Ag2In4AsPTe4 (space group C222)
functional: LAK
remark: doubtful: it includes the strain energy of another functional's geometry
energy of mixing from AgIn2AsTe2 and AgIn2PTe2 in the I-4m2 structure: -0.293 meV/atom